Calculated properties

Q: What does r2SCAN give for Li4Be3B3 (Im-3m)?
A: The mass per unit volume is 1.54 g/cm^3, the E_hull (compound itself excluded from the hull) is 254 meV/atom, the cohesive energy Ec is 3.52 eV/atom and the Fermi-level density of states is 0.23 per eV per atom.

Q: What does rev-vdW-DF2 give for Na2N (Cmm2)?
A: The mass per unit volume is 1.39 g/cm^3, the E_hull (compound itself excluded from the hull) is 62 meV/atom and the Fermi-level density of states is 0.48 per eV per atom.

Q: What does r2SCAN+rVV10 give for In11HfSn4O24 (C2)?
A: The mass per unit volume is 7.16 g/cm^3, the E_hull (compound itself excluded from the hull) is 109 meV/atom, the cohesive energy Ec is 4.85 eV/atom and the Fermi-level density of states is 0.10 per eV per atom.

Task: estimate the r2SCAN+rVV10 result for ordered Ga0.25Al0.75Sb (I-42m).
Answer: mass per unit volume 4.56 g/cm^3, E_hull (compound itself excluded from the hull) 2 meV/atom and cohesive energy Ec 3.41 eV/atom

Q: What does r2SCAN+rVV10 give for NbVO5 (Cm)?
A: The mass per unit volume is 4.09 g/cm^3, the E_hull (compound itself excluded from the hull) is 61 meV/atom and the cohesive energy Ec is 6.38 eV/atom.

Task: estimate the r2SCAN result for BiTiWO6 (F-43m).
Answer: mass per unit volume 7.69 g/cm^3, E_hull (compound itself excluded from the hull) 208 meV/atom, cohesive energy Ec 5.76 eV/atom and Fermi-level density of states 0.37 per eV per atom

Task: estimate the r2SCAN+U result for NiAu2GeO4 (P2/m).
Answer: mass per unit volume 10.26 g/cm^3 and E_hull (compound itself excluded from the hull) 22 meV/atom

Task: estimate the r2SCAN result for ScTc2 (Fd-3m).
Answer: mass per unit volume 7.94 g/cm^3, E_hull (compound itself excluded from the hull) 35 meV/atom, cohesive energy Ec 5.80 eV/atom and Fermi-level density of states 0.92 per eV per atom